Ta₄Co₇Ag in No. 166, -3% [1-100] uniaxial strain by EAM (force field) → elastic strain energy 6.895 meV per atom, uniaxial stress (tension positive) -5.380 GPa
Li₂Ti₇Nb₆O₃₀ in No. 143, uniaxial strain ∥ [1-100]: -4.5%, transverse dimensions constant by PET-OMat-S+D3(BJ) (machine-learned potential) → elastic strain energy 13.57 meV per atom, uniaxial stress (tension positive) -8.275 GPa
gallium antimonide, -2.4% (001) biaxial strain, out-of-plane dimension fixed by DFT (PBEsol) → elastic strain energy 13.46 meV per atom, average of the two in-plane principal stresses (tension taken as positive) -3.148 GPa
Mo₁₅Sn₂Se₁₉ in No. 167, -3% (0001) biaxial strain, out-of-plane dimension fixed by GFN1-xTB (tight binding) → elastic strain energy 13.33 meV per atom, average of the two in-plane principal stresses (tension taken as positive) -3.427 GPa
MnPt9Au2 in P4/mmm, +0.75% biaxial strain in the (100) plane by MACE-MPA-0 (machine-learned potential) → elastic strain energy 0.955 meV per atom, average of the two in-plane principal stresses (tension taken as positive) 1.262 GPa
nitrogen in No. 167, sheared by +1.2% between the [1-100] and [11-20] axes by rev-vdW-DF2 → elastic strain energy 0.036 meV per atom, τ_shear 0.016 GPa
CdHg₃S₂Te₂ in No. 160, -1% [1-100] uniaxial strain by MS-PBEl → elastic strain energy 0.330 meV per atom, uniaxial stress (tension positive) -0.355 GPa
Pb2SSe, sheet, +0.8% biaxial strain in its plane by DFT (r2SCAN) → elastic strain energy 1.094 meV per atom, avg. in-plane σ2D (tension > 0) 0.494 N/m
RbSc5Te4Se4 in Cm, +3.6% biaxial strain in the (001) plane by CHGNet 0.3.0+D3(BJ) (machine-learned potential) → elastic strain energy 7.118 meV per atom, average of the two in-plane principal stresses (tension taken as positive) 1.139 GPa
Ga₄Al₄Se₇S in No. 156, +4.5% (0001) biaxial strain, out-of-plane dimension fixed by rVV10 → elastic strain energy 32.67 meV per atom, average of the two in-plane principal stresses (tension taken as positive) 4.135 GPa
Al₂SeSCl₂ in No. 6, -1.2% [010] uniaxial strain by PET-OMAD-S+D3(BJ) (machine-learned potential) → elastic strain energy 0.757 meV per atom, uniaxial stress (tension positive) -0.897 GPa
Na2BaSrB2O6 in Cm, -1% biaxial strain in the (100) plane by DFT (r2SCAN) → elastic strain energy 1.370 meV per atom, average of the two in-plane principal stresses (tension taken as positive) -1.548 GPa
In₂Ga₅P₆Sb in No. 160, (0001) in-plane biaxial strain of +2.25% by DFT (PBEsol) → elastic strain energy 10.02 meV per atom, average of the two in-plane principal stresses (tension taken as positive) 3.154 GPa
Pd₃Au₂Ga₂ in No. 12, -2% [001] uniaxial strain by PET-OMAD-S (machine-learned potential) (remark: doubtful: it relaxed to a cell whose proportions differ from the given one's by over 8%) → elastic strain energy 1.718 meV per atom, uniaxial stress (tension positive) -1.390 GPa
MoCrPt6 in P4/mmm, +3% biaxial strain in the (100) plane, other dimensions held by MACE-MPA-0 (machine-learned potential) → elastic strain energy 42.62 meV per atom, average of the two in-plane principal stresses (tension taken as positive) 13.55 GPa
Pt₂NiCu₉ in No. 65, (001) in-plane biaxial strain of +1.5% by PET-OMat-S (machine-learned potential) → elastic strain energy 2.229 meV per atom, average of the two in-plane principal stresses (tension taken as positive) 1.785 GPa